{"formula": "Ir self-diffusion along the coincidence interface of Ir(111) with bcc Ta(110)", "case": "matched at 6:5 surface cells, rotated by 19.5°, Ta strained by 0.8% and -1.3%", "xc": "r2SCAN", "remark": "this method missed its lab check; an idealized interface; metastable, as the host can rebuild around the defect", "Em(V_Ir) along [-101] [eV]": 1.46, "Em(V_Ir) along [1-21] [eV]": 1.54}